compound & symmetry & system & theory & remark & result \\
\hline
Sn2SiS2Se4 & P3m1 & - & PET-OMAD-S+D3(BJ) (machine-learned potential) & - & bulk modulus B$_{0}$ 46 GPa \\
RbAlTe2 & I4/mcm & - & GGA-PBEsol & - & volume per atom 33.0 Å3/atom \\
FeMn$_{2}$CoAl$_{2}$ & I4/mmm, no. 139 & - & MACE-MPA-0 (machine-learned potential) & - & bulk modulus B$_{0}$ 139 GPa \\
PtPd$_{3}$Mn$_{4}$ & I4/mmm, no. 139 & uniaxially strained by -2.4% along [100] & GGA-PBEsol & - & DOS within ~0.4 eV of E$_{F}$ 0.587 states/eV per atom; maximum zone-centre phonon frequency ω$_{max}$ of the modelled cell 249.9 cm-1; max. atomic spin moment m$_{s}$ 3.617 Bohr magnetons; energy relative to the unstrained structure 3.840 meV per atom; uniaxial normal stress (compression negative) -3.567 GPa \\
Cd$_{2}$Be$_{3}$STe$_{4}$ & R3m, no. 160 & - & GGA-PBEsol & - & electron effective mass m* 0.19 m_0 \\
Ag2BrCl & Cmmm & - & DD-r²SCANH & - & calculated lowest direct bandgap 3.589 eV \\
TiCl$_{4}$ & I$\bar{4}$2m, no. 121 & - & HSE06+D3 & without LO-TO splitting & highest optical phonon frequency at Γ 490 cm-1 \\
Tl$_{2}$TeSeO$_{6}$F$_{2}$ & Pm, no. 6 & - & PBE0 & doubtful: it includes the strain energy of another functional's geometry & energy relative to the composition-weighted average of TlSeO$_{3}$F and TlTeO$_{3}$F in their P21/m forms -1.376 meV per atom \\
Ru$_{2}$RhAl & P2/m, no. 10 & - & HSE & - & calculated band-gap energy 0.00 eV \\
BaCaPI & R3m, no. 160 & - & AK13 & doubtful & hole effective mass (harmonic mean over directions) 1.959 m_0 \\
LaCo$_{2}$Sb$_{2}$ & Fmmm, no. 69 & - & HSE & doubtful: it relaxed to a cell whose proportions differ from the given one's by over 8% & DOS within ~0.4 eV of E$_{F}$ 0.339 states/eV per atom; spin polarisation of the electronic states near the Fermi level -1.38 %; max. atomic spin moment m$_{s}$ 1.938 Bohr magnetons \\
Mg$_{2}$HgZnS$_{4}$ & P$\bar{4}$m2, no. 115 & - & GGA-PBEsol & - & single-crystal elastic constant C13 55.09 GPa; single-crystal elastic constant C33 77.01 GPa; single-crystal elastic constant C44 27.35 GPa; VRH Poisson's ratio 0.358; longitudinal acoustic velocity (polycrystalline average) 4.651 km s⁻¹; S-wave velocity of the polycrystalline material 2.186 km s⁻¹ \\
Hg$_{3}$Sb$_{2}$Br$_{2}$ & P$\bar{1}$, no. 2 & - & r²SCAN+D3(BJ) & doubtful: the gap is so narrow that the bands may be inverted & hole effective mass (harmonic mean over directions) 0.170 m_0 \\
Li$_{3}$AuCl$_{4}$ & R3m, no. 160 & - & HSE & without LO-TO splitting & highest optical phonon frequency at Γ 415 cm-1 \\
Ti3TaC2As2 & P3m1 & - & HSE & - & calculated band-gap energy 0.00 eV \\
Mg$_{3}$Hg$_{2}$Te$_{5}$ & R3m, no. 160 & - & PET-MAD-S 1.6 (machine-learned potential) & - & min. optical phonon freq. at Γ (imag. as negative) 15.13 cm-1 \\